Calculated properties

- Si dangling bond back-bonded to three Si atoms near the SiO₂/Si(001) interface, 0.7 Å into the Si from interface 2, total charge 0, reaction: Si• + H2 → Si-H + H: r2SCAN+rVV10 (remark: one path at one site in one model; the released atom ends up bonded, not free; an end point may not be fully relaxed; more than one step, with one saddle converged; the same calculation in HSE06 missed its lab check) saddle-point energy relative to the neutral dangling bond and H₂ at infinite separation 1.08 eV
- amorphous indium gallium oxide (2:1 In:Ga) with one O replaced by N, O site originally coordinated by Ga (1.90 Å) and two In (2.03, 2.18 Å), EF at the CBM, referenced to ½N₂ and ½O₂: HISS (remark: a learned potential made the glass; not checked against measurements, and a related check on crystals missed; a single hole may be bound too weakly; one site in one model) defect formation energy, q = 0 4.82 eV
- In₂O₃ (cubic, Ia-3) with a substitutional Ti content of 9.5×10²⁰/cm³ (3.12% of In lattice sites), neutral dopants periodically arranged on sites of symmetry 2 with 6-fold oxygen coordination, undoped lattice constants from r2SCAN, SOC omitted: HSE06 on r2SCAN geometries (remark: this method missed its lab check; another form is close in energy, and other methods may prefer it) rigid-band blue shift of the absorption edge of the undoped host at the same electron density 1.213 eV, rigid-band conductivity effective mass of the pure host at the same free-electron density 0.375 mₑ, unscreened Drude plasma frequency of the pure host with equivalent rigid-band electron doping 1.87 eV
- Σ25 (534)[11-2] symmetric tilt grain boundary in rock-salt TiN: LAK + Landauer transport (remark: the same calculation in r2SCAN missed its lab check on pure metals' clean boundaries) specific resistance (resistance × area) 1.12 fΩ m², mean reflection coefficient for electrons 59.5 %, area-normalized Landauer conductance 0.5298 ×10¹⁵ S/m²
- gas-phase dissociative ionization e⁻ + B(CH2SiMe3)Cl2 → B(CH2SiMe3)Cl⁺ + Cl + 2 e⁻: r2SCAN-D4//ωB97X-D3(BJ) (remark: not checked against measurements) reaction threshold energy from thermochemistry at 0 K 11.23 eV
- dicobalt hexacarbonyl tert-butylacetylene adsorbed on 4H-SiC(0001), with one H on each top Si atom, coverage 0.64 per nm², intact: r2SCAN+rVV10 (remark: not checked against measurements) adsorbate binding energy Eb (more negative = stronger binding) -0.60 eV
- gaseous MoCl2(OH)3: PBE0-D3(BJ) shortest Mo–Cl bond distance between the central atom and a ligand 2.271 angstrom, longest center-to-ligand Mo-Cl distance 2.407 angstrom, shortest Mo–O bond distance between the central atom and a ligand 1.841 angstrom, longest center-to-ligand Mo-O distance 1.856 angstrom, IAO charge on the central Mo 1.66 e, Bader charge of the central Mo atom 2.49 e
- alpha-quartz germania (space group #152), point defect V_O, charge state +1, total spin 1/2, approximate point group C1: PBEsol on HSE06 geometries (remark: this charge is never the stable one) total spin population on the Ge atoms 0.59 electrons, total spin population on the O atoms 0.41 electrons
- the reaction HCN* → CN* + H* on Si/Ti-terminated Ti5Si3(0001): r2SCAN+rVV10//rev-vdW-DF2 (remark: the same calculation in rev-vdW-DF2 missed its lab check; run without spin, with rev-vdW-DF2's change with spin added; the program warned about an electronic state) barrier height from the adsorbed reactant to the transition state 1.88 eV, ETS relative to the gas-phase reactant -2.55 eV
- displacement of 2 H₂O from aqueous [Ga(H₂O)₆]³⁺ by one C₆H₅O₃⁻ anion to form [Ga(C₆H₅O₃)(H₂O)₄]²⁺, ligand, in any protonation state: maltolate: r2SCAN-D4/SMD//B3LYP-D4 with 12 explicit outer waters (remark: the same calculation in ωB97M-V/SMD missed its lab check; the method's mean absolute error on like measurements is 1.9 log units) log10 of the stability constant at 25 °C 13.7
- clean Cu(111) vs. hydroxylated m-ZrO₂(1̄11) with 4.5 bridging OH/nm², initial uptake of HfCl4 after the inhibitor trimethoxy(propyl)silane (100 Pa; a full layer wherever it stays), precursor partial pressure 10 Pa: transition-state theory on rev-vdW-DF2//r2SCAN+rVV10 (no better than guessing on published processes) (remark: this method missed its lab check on sticking probabilities; first steps on ideal surfaces, not a film's selectivity; the limits are for a further step that takes 1 s or no time; this approach missed its lab check on selectivity; uptake on ZrO2 may be too low) lower estimate of log10 of the relative uptake rate, Cu(111) vs. ZrO₂, at T = 150 °C 8.8, lower estimate of log10 of the relative uptake rate, Cu(111) vs. ZrO₂, at T = 250 °C 5.1, lower estimate of log10 of the relative uptake rate, Cu(111) vs. ZrO₂, at T = 350 °C 2.5, upper bound for the uptake rate on Cu(111) relative to that on ZrO₂, as log10, at 150 °C 17.6, upper bound for the uptake rate on Cu(111) relative to that on ZrO₂, as log10, at 250 °C 15.2, upper bound for the uptake rate on Cu(111) relative to that on ZrO₂, as log10, at 350 °C 13.5
- an adlayer of SiF on Pt(111), 1.29 nm² cell: r2SCAN+rVV10//rev-vdW-DF2 mean formation energy per adsorbate at 0.8 per nm², referenced to HF(g), SiH₄(g) and H₂(g) -3.87 eV, mean formation energy per adsorbate at 2.3 per nm², referenced to HF(g), SiH₄(g) and H₂(g) -3.79 eV, mean formation energy per adsorbate at 4.7 per nm², referenced to HF(g), SiH₄(g) and H₂(g) -3.73 eV
- reaction Mo((CH3)3CN)2(N(CH3)2)2* → Mo(CH3C(CH2)(CH3)N)((CH3)3CN)(N(CH3)2)2* + H* on Mo(110) precovered with 4.6 NH per nm², periodic surface cell of 1.75 square nanometres: optB88-vdW//rev-vdW-DF2 (remark: the same calculation in rev-vdW-DF2 missed its lab check on clean surfaces' barriers) barrier height from the adsorbed reactant to the transition state 0.83 eV, ETS relative to the gas-phase reactant -2.74 eV, transition-state destabilization relative to the clean surface, both energies referenced to the gas (positive = less stable) 1.08 eV
- freestanding Hf₀.₅Zr₀.₅O₂ membrane with (001) faces and 6 cation layers, derived from the polar oIII polymorph (Pca2_1), polar c axis, alternating Hf and Zr planes, 1 NH₃ adsorbed on each surface per 26 Å² cell, surfaces labeled by the as-cut polarization: HSE06 on r2SCAN+rVV10 geometries (remark: not checked against measurements; the film left that phase as it relaxed, and what it became depends on the search; rough, as the bare film leaves this phase) total-energy change on adsorption per NH₃ added to the pristine slab (negative if stabilizing) -0.991 eV
- polar o-ZrO₂ with 6.25% of the cations replaced by Y and 1.56% of the O sites left vacant as compensation, (001) film, +2% biaxial strain, one Zr₃₀Y₂O₆₃ SQS: r2SCAN meta-GGA (remark: not checked against measurements) a-axis lattice constant 5.401 angstrom, b-axis lattice parameter 5.189 angstrom, unit-cell dimension along the c axis 5.069 angstrom
- RhCl(PF₃)₂/RhSi(011) (MnP-type, Si-terminated, axes b < a < c): RPBE//rev-vdW-DF2 (remark: the same calculation in rev-vdW-DF2 missed its lab check) adsorption energy ΔE_ads (exothermic negative) -2.48 eV, E_form (ref. Rh(s), HCl(g), HF(g), PH₃(g), H₂(g)) -4.60 eV
- In2O3 (Ia-3) with Cl on 2.08% of the O sites (9.5×10²⁰ cm⁻³), periodic array of neutral dopants, at the undoped r2SCAN lattice, no spin-orbit coupling: TASK on r2SCAN geometries (remark: not checked against measurements) Fermi energy measured from the bottom of the conduction band in the dopant-free host with as many added electrons and a uniform neutralizing background 1.119 eV
- hexagonal BaIr₂In₉ (space group #191), r2SCAN-optimized geometry: r2SCAN+SOC ρλ along the a axis at constant λ 54.3 ×10⁻¹⁶ Ω m², ρ₀λ product along c (constant mean free path approximation) 34.9 ×10⁻¹⁶ Ω m², ρλ product (constant mean free path, from the direction-averaged conductivity) 45.8 ×10⁻¹⁶ Ω m²
- orthorhombic nickel monosilicide (space group #62), He trapped at a vacancy of Ni, He coordination: 6 Si + 4 Ni: r2SCAN meta-GGA (remark: not checked against measurements) interstitial He–vacancy binding energy without zero-point correction (positive = attractive) 1.76 eV, interstitial He–vacancy binding energy including zero-point energy (positive = attractive) 1.78 eV
- multilayer WS₂ with 4 layers ordered AbA, BcB, AbA, BaB from the bottom up, registry given bottom first, anions in caps: DFT-LDA (remark: not checked against measurements) separation of the closest atomic planes of layers 1 and 2 (numbered bottom to top) 2.936 angstrom, separation of the closest atomic planes of layers 2 and 3 (numbered bottom to top) 2.941 angstrom, separation of the closest atomic planes of layers 3 and 4 (numbered bottom to top) 2.944 angstrom
- SiIN(CH₃)₂ on Si-terminated tetragonal MoSi₂(112): RPBE//rev-vdW-DF2 (remark: the same calculation in rev-vdW-DF2 missed its lab check; some starts fell apart, so it may be short-lived) formation energy with gas-phase CH₄, NH₃, SiH₄, HI and H₂ molecules as reference 1.13 eV
- bare W(110), F atom (in FS; bonded to S) of reacted SF6 (split into FS (on W) and 5 × F (on W)), coverage 0.88 per nm²: r2SCAN+rVV10 (remark: other products may be lower) d(F–S) 1.72 angstrom, vertical distance above the highest heavy atom of the adsorbate-free surface 3.2 angstrom
- layered hexagonal (held flat) GaN with B on 4.17% of the cation sites, clamped to the wurtzite phase's (0001) plane at -1% biaxial strain, one quasi-random Ga46B2N48 cell: DFT-LDA (remark: not checked against measurements) a-axis lattice constant 3.095 angstrom, unit-cell dimension along the c axis 5.220 angstrom
- wurtzite-structure AlN containing 8.33 at.% beryllium and 8.33 at.% silicon relative to total cations, zero pressure, one Al₄₀Be₄Si₄N₄₈ SQS: HSE06 hybrid DFT (remark: not checked against measurements) a-axis lattice constant 3.072 angstrom, unit-cell dimension along the c axis 4.917 angstrom
- elementary step CH₃NC* → CH₃N* + C* on RuAl(100) with Al termination: harmonic transition-state theory on optB88-vdW//rev-vdW-DF2 (remark: the same calculation in rev-vdW-DF2 missed its lab check on barriers) log10 kf(200 °C) in s⁻¹ 1.0, log10 kf(300 °C) in s⁻¹ 3.2, log10 kf(400 °C) in s⁻¹ 4.8, lg(k_rev/s⁻¹) at 300 °C, site-normalised, unit coverages 6.1
- aqueous oxidation of the Si-H bond of SiH(SiH3)2-H (a cluster model of silicon) by H2O2 with NH3, stepwise oxidation by 1 molar preassociated etchant with 3 added explicit waters: ωB97M-V/C-PCM//B3LYP-D4 (remark: this method missed its lab check; the change with temperature is unreliable) log10 of the per-bond transition state theory rate in s⁻¹ at 80 °C with 1 M preformed etchant complex -5.7
- tetragonal titanium aluminide (space group #123), point defect Nᵢ, most stable position, N coordination: 2 Al + 4 Ti, N source: N₂(g): PBEsol on rescaled r2SCAN geometries (remark: not checked against measurements; run without spin, though r2SCAN would give the crystal moments) solution energy E_sol excluding zero-point energy -2.51 eV, dissolution energy with r2SCAN zero-point correction -2.49 eV
- surface reaction Al(N(CH₃)₂)(ads) + H(ads) → Al(ads) + HN(CH₃)₂(ads) on RhAl(110) with Al/Rh termination: rev-vdW-DF2 (remark: this method puts whole depositions too far uphill) reaction energy for separately adsorbed reactants and products 0.73 eV
- α-aluminum oxide, point defect Hf_Al, charge 0, 1 unpaired e⁻, defect conc. 1E20/cm³: r2SCAN + T-matrix and Boltzmann transport (remark: this method missed its lab check; leaves out scattering by the defect's spin or reorientation) average phonon-defect scattering rate at 2 THz due to the mass difference only 3.8 ns⁻¹, average phonon-defect scattering rate at 3 THz due to the mass difference only 57 ns⁻¹, average phonon-defect scattering rate at 4 THz due to the mass difference only 550 ns⁻¹, average phonon-defect scattering rate at 6 THz due to the mass difference only 90 ns⁻¹, average phonon-defect scattering rate at 8 THz due to the mass difference only 71 ns⁻¹, average phonon-defect scattering rate at 12 THz due to the mass difference only 43 ns⁻¹
- amorphous SiO₂ with 4.1×10¹⁴ OH/cm², reaction O-H* + (O)2BCl* → (O)3B* + HCl (later ligand exchange; following O-H* + BCl3 → O-BCl2* + HCl and then O-H* + O-BCl2* → (O)2BCl* + HCl; the grafted B is bonded to two O of the surface), 1.45 nm² simulation cell: r2SCAN+rVV10 (remark: may be largely strain; one patch of a glass that a learned potential made) B-O bond length of the newly formed bond in the product 1.39 angstrom
- Cl adatom on a freestanding GaSe monolayer: HSE06 hybrid DFT (remark: not checked against measurements) binding energy of the free neutral atom to the sheet (positive if bound) 1.09 eV
- Se–Pb pair (neutral atoms, isolated), lowest-energy electronic solution found: scalar-relativistic r2SCAN HOMO level at 0.8 Å separation -2.50 eV, HOMO level at 0.9 Å separation -2.77 eV, HOMO level at 1 Å separation -3.09 eV, HOMO level at 1.1 Å separation -3.45 eV, HOMO level at 1.2 Å separation -3.79 eV, HOMO level at 1.3 Å separation -4.10 eV